Computed values

PdPt$_3$Si$_4$ (space group #6) by MACE-MPA-0 (machine-learned potential) → G$_H$ 65.81 GPa, isotropic Young's modulus in the Voigt–Reuss–Hill (VRH) scheme 175.9 GPa, highest Γ-point phonon frequency of the simulation cell 362.2 cm^-1, ΔE$_{mix}$ vs. Pnma PtSi and Pnma PdSi -3.726 meV atom⁻¹, Poisson's ratio ν$_H$ in the Hill approximation 0.336, polycrystalline P-wave velocity 4.908 km s⁻¹
Ti9In2GaN3 (space group P-3m1) by SevenNet-0 (machine-learned potential) → G$_H$ 59.36 GPa, isotropic Young's modulus in the Voigt–Reuss–Hill (VRH) scheme 157.6 GPa, highest Γ-point phonon frequency of the simulation cell 431.5 cm^-1, ΔE$_{mix}$ vs. Pm$\bar{3}$m Ti$_3$InN and Pm$\bar{3}$m Ti$_3$GaN 4.681 meV atom⁻¹, Poisson's ratio ν$_H$ in the Hill approximation 0.327, polycrystalline P-wave velocity 6.266 km s⁻¹
Sr2FeRuO6 (space group Fm-3m) by PET-OMat-S (machine-learned potential) → G$_H$ 78.68 GPa, isotropic Young's modulus in the Voigt–Reuss–Hill (VRH) scheme 199.6 GPa, ΔE$_{mix}$ vs. Pm$\bar{3}$m SrFeO$_3$ and Pm$\bar{3}$m SrRuO$_3$ -117.0 meV atom⁻¹, Poisson's ratio ν$_H$ in the Hill approximation 0.269, polycrystalline P-wave velocity 6.588 km s⁻¹, transverse wave speed c$_T$ in a polycrystalline solid 3.705 km s⁻¹
Ca2GeS4 (space group Fddd) by PET-OMat-S (machine-learned potential) → G$_H$ 19.94 GPa, isotropic Young's modulus in the Voigt–Reuss–Hill (VRH) scheme 52.04 GPa, Poisson's ratio ν$_H$ in the Hill approximation 0.305, polycrystalline P-wave velocity 5.204 km s⁻¹, transverse wave speed c$_T$ in a polycrystalline solid 2.758 km s⁻¹, elastic-constant Debye temperature T$_D$ 312.1 K
NiPd7Cu2 (space group Amm2) by MACE-MPA-0 (machine-learned potential) → G$_H$ 53.04 GPa, isotropic Young's modulus in the Voigt–Reuss–Hill (VRH) scheme 142.0 GPa, highest Γ-point phonon frequency of the simulation cell 204.6 cm^-1, ΔE$_{mix}$ vs. I4/mmm Pd$_4$Cu and I4/mmm Ni$_4$Cu 7.919 meV atom⁻¹, Poisson's ratio ν$_H$ in the Hill approximation 0.339, polycrystalline P-wave velocity 4.505 km s⁻¹
V$_2$MoAl (space group #131) by PET-OMat-S (machine-learned potential) → G$_H$ 59.31 GPa, isotropic Young's modulus in the Voigt–Reuss–Hill (VRH) scheme 159.3 GPa, C11 244.5 GPa, C12 124.7 GPa, C13 129.7 GPa, C33 264.3 GPa
AlGaSe$_3$ (space group #9) by PET-MAD-S 1.6 (machine-learned potential) → G$_H$ 18.22 GPa, isotropic Young's modulus in the Voigt–Reuss–Hill (VRH) scheme 45.09 GPa, highest Γ-point phonon frequency of the simulation cell 422.9 cm^-1, ΔE$_{mix}$ vs. I41md Ga$_2$Se$_3$ and I41md Al$_2$Se$_3$ 0.894 meV atom⁻¹, Poisson's ratio ν$_H$ in the Hill approximation 0.237, polycrystalline P-wave velocity 3.649 km s⁻¹
ordered Mg$_{0.75}$Zn$_{0.25}$Se (space group #215) by PET-OMat-S (machine-learned potential) → G$_H$ 18.57 GPa, isotropic Young's modulus in the Voigt–Reuss–Hill (VRH) scheme 49.24 GPa, C11 62.61 GPa, C12 39.36 GPa, C44 25.42 GPa, Poisson's ratio ν$_H$ in the Hill approximation 0.326